First-principles data

first transition state in the aqueous cleavage of the In-O bond of In(OH)2(H2O)-OSn(OH)3 (a cluster model of an oxide of In, Ga, Zn or Sn, such as IGZO or ITO) by H2O2 (keeping its O-O bond), 3 further explicit waters, etchant at 1 mol/L, a path on which the metal first binds the new group; at this point: In-O forms by B3LYP-D4/C-PCM → angle of the bond being formed to the leaving-group bond 86 degrees